First-principles data

TiSnS$_3$Se [#156] by PET-OMAD-S+D3(BJ) (machine-learned potential) -> E$_{form}$ -0.9 eV/atom
YIn$_2$BN$_4$ [#139] by DFT (r2SCAN) (remark: doubtful: it includes the strain energy of another functional's geometry) -> E$_{form}$ -0.1 eV/atom
PbGeSi$_4$N$_8$ [#6] by DFT (PBEsol) (remark: doubtful: it includes the strain energy of another functional's geometry) -> E$_{form}$ -0.6 eV/atom
PbZrS$_3$ [#99] by MACE-MPA-0 (machine-learned potential) -> E$_{form}$ -1.0 eV/atom
PtCdS$_2$ [#123] by MACE-MPA-0 (machine-learned potential) -> E$_{form}$ -0.2 eV/atom
AgCuNiSn [#160] by AM05 (remark: doubtful: it includes the strain energy of another functional's geometry) -> E$_{form}$ 0.0 eV/atom
CaNiV$_3$O$_{10}$ [#2] by PBE+U -> E$_{form}$ -2.2 eV/atom
Sr$_2$YVO$_6$ [#225] by DFT (PBEsol) -> E$_{form}$ -3.0 eV/atom